First-principles data

crystal & symmetry & system & functional & remark & result \\
\hline
Co₃Ti₇ & P6₃mc & neutral Ti vacancy (V_{Ti}) (site 1 of 3), 40-atom supercell & r²SCAN & - & mean outward shift of the defect site's first shell of neighbours -0.680 Å; largest shift of a host atom 0.680 Å \\
CrWV₃ (001) surface & C2/m & t_film = 5.8 Å & GGA-PBEsol & - & density of states within about 0.2 eV of the Fermi level 1.286 states/eV per atom \\
Sb₆SSe₃Te₅ & P1 & neutral Se vacancy (V_{Se}) (site 2 of 3), 30-atom supercell, referenced to the pure elements & LDA & doubtful: it includes the strain energy of another functional's geometry & formation energy 1.38 eV \\
FeRu₂Nb (110) surface & P4/mmm & t_film = 6.6 Å & PBEsol+DMFT & - & largest lasting moment of a d shell in the paramagnet 2.655 μB; largest instantaneous moment of a d shell 2.857 μB \\
W₂Ta (001) surface & C2/m & t_film = 6.1 Å & vdW-DF-cx & - & work function 3.47 eV \\
Cs2Na3Br5 & C2/m & - & HSE & - & formation energy -1.82 eV per atom \\
WTaSe₃Te & Imm2 & neutral Te-on-Se antisite defect (Te_{Se}) (site 2 of 3), 24-atom supercell, referenced to the pure elements & PET-OMat-S (machine-learned potential) & doubtful: it includes the strain energy of another functional's geometry & formation energy 0.77 eV \\
orthorhombic magnesium germanium nitride & - & substitutional Ti impurity at the Ge site (Ti_{Ge}), 1-in-8 replacement & GGA-PBEsol & - & substitution energy -2.46 eV \\
C40 CrSi2 & P6222 & Re substituting for Si, 1 in 18 & SCAN+rVV10 & - & computed gap between filled and empty levels 0.000 eV \\
Ca₆LiNa₂N₃Te₃ & C2/m & - & r²SCAN & - & mean electron effective mass 0.37 electron masses \\
Al₂AgV & P4/mmm & - & GGA-PBEsol & - & volume 14.9 Å³ per atom \\
BiBa₄P & P4/mmm & neutral Ba vacancy (V_{Ba}), 24-atom supercell, referenced to the pure elements & r2SCAN+rVV10 & - & formation energy 0.97 eV \\
Sc₄PS₄ & I4/m & - & HSE & - & density of states within about 0.4 eV of the Fermi level 0.250 states/eV per atom \\
K₂C₄N₄IBr & C2/m & - & GGA-PBEsol & - & elastic Debye temperature 141.9 K \\
CuAgCo₂ (100) surface & I4/mmm & t_film = 3.6 Å & HSE & doubtful: the cells may be in different spin or electronic states, so their differences needn't come from the stated change & net magnetic moment 1.04 μB per atom \\
PtNi4 & I4/m & - & GGA-PBEsol & - & net magnetic moment 0.58 μB per atom \\